DFT results

* Nb₂CrPt₉ in P4/mmm: r2SCAN density of states within about 0.4 eV of the Fermi level 0.508 states/eV per atom, spin polarisation near the Fermi level 31.56 %, largest spin moment on one atom 3.666 μB
* CoS₂O₆F₂ (cobalt(II) fluorosulfate) in P-3, isolated sheet, 1 layer: HSE06 largest spin moment on one atom 2.767 μB
* WMoS₂Te₂ in Pm: LDA computed smallest direct gap 1.230 eV
* Ca₆NbO₈ in Fm-3m, V_O⁰ (5-fold site), 30-atom cell: TM density of states within about 0.4 eV of the Fermi level 0.375 states/eV per atom
* orthorhombic CuGeO3 in Pmma, Se substituting for Ge, 12.5% Se: Hartree-Fock (remark: not the ground state) net spin moment of the cell 8 μB, largest spin moment on one atom 0.935 μB
* Mg₆CoNiO₈ in P4/mmm, V_O⁰ (next to 5 Mg and 1 Ni), 32-atom cell: PBEsol (remark: doubtful: the moment doesn't fit the electron count, so bands are partly filled on this k-mesh) density of states within about 0.4 eV of the Fermi level 0.289 states/eV per atom, spin polarisation near the Fermi level -72.07 %, net spin moment of the cell 5.57 μB, largest spin moment on one atom 2.291 μB
* Ca₂PdAl₃ in R-3m, V_Al⁰, 24-atom cell: PBEsol density of states within about 0.4 eV of the Fermi level 0.493 states/eV per atom
* In2GaSb3 in P3m1: PBEsol computed gap between filled and empty levels 0.000 eV
* GeBiSbTe4 in P2, neutral Sb-on-Ge antisite (6-fold site), 28-atom cell, from the pure elements: HSE06 (remark: doubtful: it includes the strain energy of another functional's geometry) formation energy 0.19 eV
* Sn₂Ge₂SSe₇ in Pm, Se_Sn⁰ (next to 1 S and 5 Se), 24-atom cell: rVV10 computed gap between filled and empty levels 0.000 eV
* TiIrCoAl in F-43m, Mn_Ir, 1 in 8: r2SCAN+rVV10 (remark: doubtful: it includes the strain energy of another functional's geometry) substitution energy 2.03 eV
* CaTl₃ in Pm-3m, (111)-oriented surface, 11.0 Å film: r2SCAN+SOC (remark: doubtful) density of states within about 0.2 eV of the Fermi level 0.535 states/eV per atom